DFT results

DFT (r2SCAN) predicts that CsSc2PaS4 [P63/mmc] has a volume of 22 Å³ per atom.
hybrid DFT (HSE06) predicts that O3-NaCrO2 [R-3m] has a volume of 10 Å³ per atom.
DFT (r2SCAN) gives Nb4 O10 Rb1 [C2/m] a volume of 17 Å³ per atom.
DFT (r2SCAN) gives Ga1 N2 Ti1 V2 [P6<sub>3</sub>/mmc] a volume of 11 Å³ per atom.
DFT (r2SCAN) predicts that Au2 C2 Ti1 V2 [R-3m] has a volume of 13 Å³ per atom.
DFT (r2SCAN) predicts that As6 Ca4 Ir7 [Im-3m] has a volume of 17 Å³ per atom.
HSEsol gives CuCd15Ge15BiAs32 [P-4] a volume of 25 Å³ per atom.
hybrid DFT (HSE06) gives AcWN3 [P41] (no spin) a volume of 13 Å³ per atom.
DFT (r2SCAN) predicts that Al1 As4 Li1 Si2 [Pc] has a volume of 22 Å³ per atom.
DFT (r2SCAN) gives Hf1 N6 Nb3 [P2<sub>1</sub>/m] a volume of 10 Å³ per atom.
r2SCAN+rVV10 predicts that Ge5 Sb1 Te7 [Cm] has a volume of 28 Å³ per atom.
DFT (r2SCAN) gives Al1 O4 Ti1 V1 [Imma] a volume of 10 Å³ per atom.
r2SCAN+rVV10 predicts that Ca2CdF6 [P-62m] has a volume of 12 Å³ per atom.
DFT (r2SCAN) predicts that Co1 Te3 [Pnnm] has a volume of 25 Å³ per atom.
r2SCAN+rVV10 predicts that N1 Sb3 Th1 [P2<sub>1</sub>/m] has a volume of 26 Å³ per atom.
r2SCAN+rVV10 predicts that Cd2 Hg1 Te4 Zn1 [P-4m2] has a volume of 33 Å³ per atom.
r2SCAN+rVV10 gives Bi2 Sr4 Te1 [I-42d] a volume of 36 Å³ per atom.
r2SCAN+D4 predicts that Ga1 Si7 Te2 [Cmc2<sub>1</sub>] has a volume of 24 Å³ per atom.
DFT (r2SCAN) gives Zr6Al2N [Fm-3m] a volume of 19 Å³ per atom.
r2SCANh predicts that Cu5 In1 Se8 Si2 [P1] has a volume of 22 Å³ per atom.
DFT (r2SCAN) predicts that Ag5 In2 O6 [P-31m] has a volume of 14 Å³ per atom.
DFT (r2SCAN) predicts that Ca2 O5 Si1 Sr1 [R3m] has a volume of 14 Å³ per atom.
HSE06+D3 gives gallium(III) antimonide a volume of 28 Å³ per atom.
r2SCANh predicts that sodium bismuth disulfide [C2/c] has a volume of 24 Å³ per atom.